Task: estimate the HISS result for a C vacancy near the interface of nitrided SiO2 on the polar faces of 4H-SiC (3.2 Å into the 4H-SiC from interface 2, the C face, (000-1), of 4H-SiC against nitrided SiO2, at a site bonded to 4 Si) (remark: one site in one model; includes a wider rearrangement of the stack; involves a charge that breaks a bond of the interface's own; the same calculation in HSE06 missed its lab check).
Answer: E(-1/-2) − EV in terms of the 4H-SiC valence band edge 3.58 eV